Simulation summary

| Formula | Space group | Case | Theory | Remark | Result |
|---|---|---|---|---|---|
| CoCuSn4 | #123 | (101) surface, 10.8 Å thin film | HSE | - | density of states within about 0.2 eV of the Fermi level 0.345 states/eV per atom |
| Zr2TiVC4 | #160 | (11-20) surface, 4.7 Å thin film | r²SCAN | - | density of states within about 0.2 eV of the Fermi level 0.366 states/eV per atom |
| ScAlGe | #63 | (010) surface, 4.9 Å thin film | GGA-PBEsol | - | density of states within about 0.2 eV of the Fermi level 0.359 states/eV per atom |
| Ta2Pd | #69 | (010) surface, 12.8 Å thin film | r²SCAN | - | density of states within about 0.2 eV of the Fermi level 0.814 states/eV per atom |
| Ti3Nb3Ge2Si | P-62m | (10-10) surface, 5.9 Å film | GGA-PBEsol | - | density of states within about 0.2 eV of the Fermi level 1.190 states/eV per atom |
| CuInSn | F-43m | (110) surface, 13.4 Å film | HSE | - | density of states within about 0.2 eV of the Fermi level 0.268 states/eV per atom |
| Ti2WRh | #123 | (110) surface, 6.6 Å thin film | GGA-PBEsol | - | density of states within about 0.2 eV of the Fermi level 1.262 states/eV per atom |
| Ca2BiAs | #123 | (110) surface, 7.5 Å thin film | r²SCAN | - | density of states within about 0.2 eV of the Fermi level 0.609 states/eV per atom |
| GeSiCSn | Pmm2 | (100) surface, 12.6 Å film | r²SCAN | - | density of states within about 0.2 eV of the Fermi level 0.129 states/eV per atom |
| Hf2RuSi2 | #127 | (100) surface, 9.4 Å thin film | HSE | - | density of states within about 0.2 eV of the Fermi level 0.432 states/eV per atom |
| Al8Si | #139 | - | GGA-PBEsol | doubtful | density of states within about 0.2 eV of the Fermi level 0.391 states/eV per atom |
| Ag7In3 | #12 | - | HSE | - | density of states within about 0.2 eV of the Fermi level 0.231 states/eV per atom |
| Pd2AuZn6 | P-62m | (10-10) surface, 19.1 Å film | TM | - | density of states within about 0.2 eV of the Fermi level 0.343 states/eV per atom |
| Ba2Au2SnAs | #187 | (11-20) surface, 6.9 Å thin film | HSE | - | density of states within about 0.2 eV of the Fermi level 0.670 states/eV per atom |
| BaPdCuGa2 | #129 | - | GGA-PBEsol | - | density of states within about 0.2 eV of the Fermi level 0.535 states/eV per atom |
| PtAu5 | #65 | (010) surface, 11.9 Å thin film | r²SCAN | doubtful: the k-mesh, or the interpolation on it, may be too coarse | density of states within about 0.2 eV of the Fermi level 0.320 states/eV per atom |
| Au2Ag7Ga2 | #12 | (010) surface, 4.0 Å thin film | r²SCAN | doubtful | density of states within about 0.2 eV of the Fermi level 0.363 states/eV per atom |
| ordered LaGa0.5Al2.5 | #38 | - | rev-vdW-DF2 | doubtful | density of states within about 0.2 eV of the Fermi level 0.290 states/eV per atom |
| Zr2Co2Sn | #127 | (100) surface, 10.6 Å thin film | GGA-PBEsol | - | density of states within about 0.2 eV of the Fermi level 0.732 states/eV per atom |
| Ta4AlGe | I422 | - | r²SCAN | - | density of states within about 0.2 eV of the Fermi level 0.551 states/eV per atom |
| Y2PtSi | #38 | - | rev-vdW-DF2 | - | density of states within about 0.2 eV of the Fermi level 0.651 states/eV per atom; mean Fermi velocity 3.075 10⁵ m/s |
| Y2GaSi2 | #71 | - | r2SCAN+D3(BJ) | - | density of states within about 0.2 eV of the Fermi level 0.441 states/eV per atom |
| Nb5Ru6Pd | #71 | (010) surface, 10.1 Å thin film | GGA-PBEsol | - | density of states within about 0.2 eV of the Fermi level 0.753 states/eV per atom |
| Mn3Rh2Pt | #164 | (10-10) surface, 3.7 Å thin film | r²SCAN | - | density of states within about 0.2 eV of the Fermi level 0.628 states/eV per atom; spin polarisation near the Fermi level 19.08 %; largest spin moment on one atom 4.345 μB |
| Mn4Co3Ni | #123 | (110) surface, 4.0 Å thin film | GGA-PBEsol | - | density of states within about 0.2 eV of the Fermi level 1.429 states/eV per atom; spin polarisation near the Fermi level 43.46 %; largest spin moment on one atom 3.326 μB |
| CaAu2Al | Pnma | (100) surface, 11.2 Å film | r2SCAN+SOC | - | density of states within about 0.2 eV of the Fermi level 0.440 states/eV per atom |
| YNi2Zn4 | - | (100)-cut slab, thickness ≈ 10 Å, indices referred to the ordered cell | HISS | - | density of states within about 0.2 eV of the Fermi level 0.349 states/eV per atom |
| NbCoAl | Pnma | (100) surface, 6.0 Å film | r²SCAN | - | density of states within about 0.2 eV of the Fermi level 0.999 states/eV per atom |
| ReTe2 (rhenium ditelluride) | - | (001)-cut slab, ~13 Å thick, outermost Te replaced by Se | DFT-LDA | - | density of states within about 0.2 eV of the Fermi level 0.712 states/eV per atom |
| Co4CuAl5 | #123 | - | HSE12s | - | density of states within about 0.2 eV of the Fermi level 0.209 states/eV per atom |
| Mn2Al | #139 | - | TM | - | density of states within about 0.2 eV of the Fermi level 0.937 states/eV per atom; mean Fermi velocity 2.140 10⁵ m/s |
| Ru2CoAl2 | #139 | - | HSE | - | density of states within about 0.2 eV of the Fermi level 0.158 states/eV per atom; spin polarisation near the Fermi level 63.58 %; largest spin moment on one atom 2.466 μB |